Computed values

Within r²SCAN, the (01-4) surface plane of intermetallic Ti2Ta4Nb5 (space group P-1, #2) is found to have a vacuum work function of 4.7 eV.
Within r2SCANh, In26SbN27 (space group F-43m, #216) is found to have an average volume per atom of 16 Å³/atom.
Within PBEsol, the (110) surface plane of skutterudite Ru4CeSb12 is found to have a vacuum work function of 4.3 eV.
intermetallic Nb5Re (space group Cmmm, #65) was studied in r²SCAN, where its average volume per atom equals 17 Å³/atom.
Within r²SCAN, Ag3F8 (silver fluoride) (space group P21/c, #14) is found to have an elongation ratio of the Wulff shape of 1.044, an equilibrium morphology flatness of 1.96, a fractional area of the dominant set of symmetry-equivalent faces on the Wulff polyhedron of 46 %, an average surface energy γ_avg of the Wulff particle of 0.29 J m⁻² and an E_form (5 nm NP) of -1.189 eV per atom.
Within r²SCAN, Sc2CdO (space group R-3m) is found to have a heat of formation of -1.7 eV per atom.
A v_N (q = 0) center in InGa7N8 (indium gallium nitride) (space group F-43m, #216) was studied in r²SCAN (remark: unsure), where its net moment change per monovacancy (ΔM_vac) equals 0.00 μB.
La3YO6 (lanthanum yttrium oxide) (space group R-3, #148) was studied in G0W0 from r2SCAN, where its computed Eg^QP (G₀W₀) equals 6.16 eV.
The (0001) surface of MnPd4Al3 (space group R-3m) was studied in r²SCAN, where its surface formation energy equals 1.6 J m⁻².
Within r²SCAN, intermetallic Ba2Ir2Sn (space group C2/c, #15) is found to have a bulk elastic modulus of 67 GPa.
MnTi7S24 (manganese titanium sulfide) (space group P1, #1) was studied in r2SCAN+rVV10 (remark: the magnetic order is undecided), where its largest atom-resolved magnetic moment equals 3.07 μB, its magnetization equals 0.06 T and its lowest energy among non-FM spin configurations, referenced to FM equals -1 meV per magnetic atom.
Within G0W0 with the Wannier-Mott model (from r2SCAN), InAl4Sb5 (indium aluminum antimonide) (space group Imm2, #44) (remark: with the binding by the Wannier-Mott model) is found to have a computed optical energy gap from BSE on top of G0W0 of 1.81 eV and an energy of the lowest-lying direct excitonic state at the G₀W₀+BSE level of 1.86 eV.
W8Cu3Y4KO32 (space group C2, #5) was studied in HSE06, where its heat of formation equals -2.3 eV per atom.
Within r²SCAN, Tb2RhAl4Si2 (terbium rhodium aluminum silicide) (space group I4/mmm, #139) is found to have a heat of formation of -0.8 eV per atom.
Within r²SCAN, intermetallic Ta2V3Os (space group P63/mmc, #194) is found to have a heat of formation of -0.4 eV per atom.
Within r²SCAN, the (103) surface plane of intermetallic SrAg2Al5 (space group Immm, #71) is found to have a ΔE_H2O* (r2SCAN) of -0.68 eV, a ΔE_NH3* (r2SCAN) of -0.77 eV and a r2SCAN adsorption energy difference (H2O minus NH3) of 0.093 eV.
Within r²SCAN, the (21-31) surface plane of Pd7B3 (palladium boride) (space group P63mc, #186) is found to have a surface formation energy of 1.6 J m⁻².
HfNbC (hafnium niobium carbide) (space group Pnma, #62) was studied in r²SCAN, where its average volume per atom equals 15 Å³/atom.
Within r²SCAN, sulvanite VCu3S4 (space group P-43m, #215) (temperature: 300, doping: 20) is found to have a conductivity effective mass at an electron concentration of 10²⁰ cm⁻³ and 300 K of 2.29 m0, a Fermi surface complexity factor at 300 K for an electron concentration of 10²⁰ cm⁻³ of 2.5, an n-type PF_max (300 K, τ = 10 fs) of 14.9 μW/(cm K²), a maximum n-type power factor along the best axis at 300 K (τ = 10 fs) of 14.9 μW/(cm K²), a ratio of the maximum n-type power factor along the best axis to the worst-axis power factor at the same carrier concentration and 300 K of 1.0 and a p-type conductivity mass at 300 K and a doping level of 10²⁰ cm⁻³ of 0.89 m0.
Within r²SCAN, Y4TeS2 (space group R-3m) is found to have a surface energy of the most stable facet and termination of 0.65 J m⁻² and a WF of the most easily formed facet in its most stable termination of 2.88 eV.
Within r²SCAN, Tb2SiO5 (space group P21/c) is found to have a bulk elastic modulus of 150 GPa.
ZnNi8Co3P8O32 (space group P1, #1) was studied in r2SCAN+U, where its bulk elastic modulus equals 109 GPa.
Rb3TcN3 (rubidium technetium nitride) (space group P21/c, #14) was studied in r²SCAN, where its density equals 4.32 g/cm^3, its E_hull (compound itself excluded from the hull) equals -38 meV per atom and its energy of cohesion equals 3.61 eV per atom.
CrMnB2 (chromium manganese boride) (space group Amm2, #38) was studied in r²SCAN, where its computed band gap equals 0.0 eV.
Within r²SCAN, the (20-1) surface of Y3RhGa3 (space group C2/m) is found to have a nitrogen adsorption energy calculated with the r²SCAN functional of -1.61 eV.
intermetallic Ca3Mg7Pt4 (space group C2/m, #12) was studied in r²SCAN, where its heat of formation equals -0.7 eV per atom.
Ba2SrMoO6 (barium strontium molybdenum oxide) (space group P21/c, #14) was studied in r²SCAN, where its heat of formation equals -2.9 eV per atom.
stannic selenide (space group Fdd2, #43) was studied in r2SCAN+rVV10, where its computed band gap equals 1.8 eV. In experiments on SnSe2 (P-3m1), the band gap is 1.0 eV.
SrMg3Zn12S16 (strontium magnesium zinc sulfide) (space group I-43m, #217) was studied in r²SCAN, where its density equals 3.61 g/cm^3, its E_hull (compound itself excluded from the hull) equals 67 meV per atom and its energy of cohesion equals 3.37 eV per atom.
Within an independent-particle absorption spectrum (r2SCAN+U, shifted to HSE06's gap), Ba5Y8Mn4O21 (barium yttrium manganese oxide) (space group I4/m, #87) (gap: HSE06, wavelength: 589, thickness: 500) is found to have a computed absorption onset offset E_onset − Eg of 0.81 eV, a 589 nm refractive index of 2.04 and an optical birefringence at 589 nm of 0.029.
Within band alignment in G0W0 (on r2SCAN's bands), the (101) surface plane of Pb2CaO2Br2 (space group Pnma, #62) is found to have a quasiparticle ionisation energy (IE) from G_0W_0 of 7.80 eV and a one-shot GW electron affinity at the most stable facet of 3.32 eV.
Within r²SCAN, intermetallic Ta3MnRu4 (space group P4/mmm, #123) is found to have a total magnetic moment per atom of 0.6 μB/atom.